compound & system & theory & remark & Bader charge of O (ground state) [e] & Bader charge of O (with the core hole, counting its charge) [e] & adsorbate's gain of Bader electrons with the core hole (which overstates the charge transfer) & range of the initial-state O 1s shifts over the like atoms (highest less lowest) [eV] \\
\hline
amorphous SiO2 with 4.1 Si-CH3 groups/nm² & O atom (bonded to C and Hf; one of 3 alike) of intact adsorbed Hf(OMe)4, surface coverage 0.69 nm⁻² & r2SCAN on r2SCAN+rVV10 geometries & one small patch, and a learned potential made the glass & -1.23 & -0.70 & 0.10 & 0.28 \\